formula & symmetry & case & theory & remark & result \\
\hline
surface reaction between N(CH3)2* and N2H4* giving HN(CH3)2* and NH2NH* on tungsten (110) & - & - & harmonic transition-state theory on RPBE//rev-vdW-DF2 & - & log10 of the site-normalized forward rate constant in s⁻¹ at unit coverages, 200 °C 7.9; log10 of the site-normalized forward rate constant in s⁻¹ at unit coverages, 300 °C 8.7; log10 of the site-normalized forward rate constant in s⁻¹ at unit coverages, 400 °C 9.3; log10 of the backward rate constant in site⁻¹ s⁻¹ at 300 °C and unit coverages 2.9 \\
Ga2O3 with an amorphous structure & - & O atom (neighbours Ga at 1.80 Å (which has 4 O), Ga at 1.87 Å (3 O), Ga at 2.23 Å (5 O); 2.91 Å from the defect) at an O vacancy (charge +1; the missing O was bonded to 3 Ga; nearest metals Ga at 1.9 Å, Ga at 2.2 Å, Ga at 2.3 Å, Ga at 3.3 Å and Ga at 3.4 Å) & r2SCAN & a learned potential made the glass; this form is never the stable one in HSE06 & s-like net spin within the atom's PAW radius 0.006 electrons; p-orbital spin population in the atom's PAW sphere 0.086 electrons \\
Si(111) with a single hydrogen atom chemisorbed on each first-layer silicon atom & - & etch step (*Si)3Si• + SF4(g) → (*Si)3SiF + SF3(g) (the dangling bond taking F from SF4), 1.15 nm² cell & r2SCAN+rVV10 & a structure isn't fully relaxed; its k-points omit Γ, so the gap may be too wide & computed HOMO–LUMO gap of the thin slab after the step (including surface states, any gaseous product removed) 1.42 eV \\
In2O3 with an amorphous structure & - & O atom (bonded to 4 In; 3.17 Å from the defect) at an O vacancy holding one H (charge +1; as H on metal; the missing O was bonded to 3 In; nearest metals In at 2.0 Å, In at 2.2 Å, In at 2.5 Å, In at 3.2 Å and In at 3.7 Å) & HSE06 on r2SCAN geometries & such values missed their lab check; a learned potential made the glass & ¹⁷O QCC (C_Q) -3.64 MHz \\
bare Ge(100), with buckled dimers (p(2×2)) & - & - & HSE06//r2SCAN+rVV10 & a thin slab's edges, which may be those of its other face & valence band edge position vs. vacuum -5.05 eV; conduction band edge position with respect to the vacuum level -4.41 eV \\
free-standing ZrO2 slab (parent phase: polar orthorhombic Pca21, orientation: (100), cation layers: 6) & - & polar axis c, with 1 × (O replaced by 2 Cl) on each face per 26 Å² cell & HSE06 on r2SCAN+rVV10 geometries & this method missed its lab check; the k-mesh can miss a band edge & E_vac − E_VBM(bulk) averaged over both surfaces 9.27 eV \\
Al1 Au1 & P21/m & Au-on-Al antisite defect, site of multiplicity 2 and symmetry m, lowest such form found, cell with β = 92° & r2SCAN + dilute-defect thermodynamics with r2SCAN vibrations & not checked against measurements & log10 of the equilibrium defect concentration per lattice site at 400 °C in the stoichiometric crystal -7.7; log10 c_eq (per lattice site) at 400 °C, Al-rich by 0.2 at.% -11.3; log10 c_eq (per lattice site) at 400 °C, Au-rich by 0.2 at.% -3.0 \\
adlayer of Me-amd on Si-terminated MnP-type RhSi(011) (axes b < a < c) & - & 1.58 nm² cell, Me-amd: N,N'-dimethylacetamidinate & rev-vdW-DF2 & not checked against measurements & adsorbate formation energy, averaged over all adsorbates at 4.4/nm², with respect to CH4(g), NH3(g) and H2(g) 3.62 eV \\